Simulation summary

the aqueous equilibrium [Pb(NH3)4(H2O)]²⁺ + NH3 ⇌ [Pb(NH3)5]²⁺ + H2O
functional: LC-ωPBE-D3(BJ)/SMD//B3LYP-D4 with no outer waters
remark: the same calculation in ωB97M-V/SMD missed its lab check; the method's mean absolute error on like measurements is 8.8 log units
log stability constant (log₁₀ K) at 25 °C: 0.1

the aqueous equilibrium [Au(NH3)2(H2O)2]³⁺ + NH3 ⇌ [Au(NH3)3(H2O)]³⁺ + H2O
functional: ωB97M-V/SMD//B3LYP-D4 with 12 explicit outer waters plus a DLPNO-CCSD(T) correction found without them
remark: the same calculation in ωB97M-V/SMD missed its lab check; the method's mean absolute error on like measurements is 2.3 log units; a structure keeps a stray imaginary mode
log stability constant (log₁₀ K) at 25 °C: 14.0

the aqueous equilibrium [Fe(H2O)6]³⁺ + C5H8NO2⁻ ⇌ [Fe(C5H9NO2)(OH)(H2O)4]²⁺ + H2O, ligand, in any protonation state: L-prolinate
functional: r²SCAN-D4/SMD//B3LYP-D4 with no outer waters
remark: the same calculation in ωB97M-V/SMD missed its lab check; the method's mean absolute error on like measurements is 8.8 log units
log stability constant (log₁₀ K) at 25 °C: 28.5

reaction [In(H2O)6]³⁺ + C2H6O7P2²⁻ ⇌ [In(C2H6O7P2)(H2O)4]⁺ + 2 H2O in aqueous solution, ligand, in any protonation state: 1-hydroxyethane-1,1-diphosphonate
functional: PBE0-D3(BJ)/SMD//B3LYP-D4 with 12 explicit outer waters
remark: the same calculation in ωB97M-V/SMD missed its lab check; the method's mean absolute error on like measurements is 2.2 log units
log stability constant (log₁₀ K) at 25 °C: 11.8

the aqueous equilibrium [Au(H2O)2]⁺ + C2H7NO ⇌ [Au(C2H7NO)(H2O)]⁺ + H2O, ligand, in any protonation state: ethanolamine
functional: r²SCAN-D4/SMD//B3LYP-D4 with no outer waters
remark: the same calculation in ωB97M-V/SMD missed its lab check; the method's mean absolute error on like measurements is 8.8 log units
log stability constant (log₁₀ K) at 25 °C: 15.5

the aqueous equilibrium [Co(H2O)6]³⁺ + C2H8N2 ⇌ [Co(C2H8N2)(H2O)4]³⁺ + 2 H2O, ligand, in any protonation state: ethylenediamine
functional: ωB97M-V/SMD//B3LYP-D4 with no outer waters
remark: this method missed its lab check; the method's mean absolute error on like measurements is 8.1 log units
log stability constant (log₁₀ K) at 25 °C: 28.6
Δ_rG⦵(25 °C): -163.3 kJ mol⁻¹

formation of the neutral complex [Pb(HPO4)(H2O)3] from [Pb(H2O)6]²⁺ and HPO4²⁻ with release of 3 H2O in aqueous solution, ligand, in any protonation state: phosphate
functional: ωB97M-V/SMD//B3LYP-D4 with 12 explicit outer waters
remark: this method missed its lab check; the method's mean absolute error on like measurements is 1.8 log units
log stability constant (log₁₀ K) at 25 °C: 4.6
Δ_rG⦵(25 °C): -26.4 kJ mol⁻¹

[Pd(H2O)4]²⁺ + C6H5N3 ⇌ [Pd(C6H5N3)(H2O)3]²⁺ + H2O in water, ligand, in any protonation state: benzotriazole
functional: PBE0-D3(BJ)/SMD//B3LYP-D4 with no outer waters
remark: the same calculation in ωB97M-V/SMD missed its lab check; the method's mean absolute error on like measurements is 8.8 log units
log stability constant (log₁₀ K) at 25 °C: 9.9

complexation equilibrium Au(NH3)(H2O)⁺ + NH3 = Au(NH3)2⁺ + H2O in aqueous medium
functional: r²SCAN-D4/SMD//B3LYP-D4 with 12 explicit outer waters
remark: the same calculation in ωB97M-V/SMD missed its lab check; the method's mean absolute error on like measurements is 1.9 log units
log stability constant (log₁₀ K) at 25 °C: 11.1

aqueous equilibrium [Ce(H2O)8]³⁺ + Br⁻ ⇌ [CeBr(H2O)8]²⁺
functional: r²SCAN-D4/SMD//B3LYP-D4 with no outer waters
remark: the same calculation in ωB97M-V/SMD missed its lab check; the method's mean absolute error on like measurements is 8.8 log units; Ce's f orbital was held fixed, which can move it by several kJ/mol
log stability constant (log₁₀ K) at 25 °C: 3.9

ligand substitution [Co(H2O)6]²⁺ + C3H3N2⁻ ⇄ [Co(C3H4N2)(OH)(H2O)4]⁺ + H2O in aqueous medium, ligand, in any protonation state: imidazole
functional: ωB97M-V/SMD//B3LYP-D4 with 12 explicit outer waters
remark: this method missed its lab check; the method's mean absolute error on like measurements is 1.8 log units
log stability constant (log₁₀ K) at 25 °C: 10.4
Δ_rG⦵(25 °C): -59.6 kJ mol⁻¹

the aqueous equilibrium [Zn(H2O)6]²⁺ + NCS⁻ ⇌ [Zn(NCS)(H2O)5]⁺ + H2O, ligand, in any protonation state: thiocyanate
functional: PBE0-D3(BJ)/SMD//B3LYP-D4 with no outer waters
remark: the same calculation in ωB97M-V/SMD missed its lab check; the method's mean absolute error on like measurements is 8.8 log units
log stability constant (log₁₀ K) at 25 °C: 6.0

[Bi(H2O)8]^3+ + C6H4N3^- <=> [Bi(C6H5N3)(OH)(H2O)6]^2+ + H2O (aqueous), ligand, in any protonation state: benzotriazole
functional: LC-ωPBE-D3(BJ)/SMD//B3LYP-D4 with no outer waters
remark: the same calculation in ωB97M-V/SMD missed its lab check; the method's mean absolute error on like measurements is 8.8 log units
log stability constant (log₁₀ K) at 25 °C: 10.8

aqueous equilibrium [Ag(NH3)2]⁺ + NH3 ⇌ [Ag(NH3)3]⁺
functional: ωB97M-V/SMD//B3LYP-D4 with 12 explicit outer waters
remark: this method missed its lab check; the method's mean absolute error on like measurements is 1.8 log units
log stability constant (log₁₀ K) at 25 °C: 1.8
Δ_rG⦵(25 °C): -10.2 kJ mol⁻¹

[Ag(H2O)5]⁺(aq) + C2H3N3(aq) ⇌ [Ag(C2H3N3)(H2O)2]⁺(aq) + 3 H2O, ligand, in any protonation state: 1,2,4-triazole
functional: DLPNO-CCSD(T)/CBS//B3LYP-D4 plus ωB97M-V/SMD solvation with no outer waters
remark: the same calculation in ωB97M-V/SMD missed its lab check; the method's mean absolute error on like measurements is 9.5 log units; a structure keeps a stray imaginary mode
log stability constant (log₁₀ K) at 25 °C: 6.6

aqueous-phase ligand substitution [La(HO2)(H2O)7]²⁺ + HO2⁻ → [La(HO2)2(H2O)5]⁺ + 2 H2O, ligand, in any protonation state: peroxide
functional: PBE0-D3(BJ)/SMD//B3LYP-D4 with no outer waters
remark: the same calculation in ωB97M-V/SMD missed its lab check; the method's mean absolute error on like measurements is 8.8 log units
log stability constant (log₁₀ K) at 25 °C: 8.8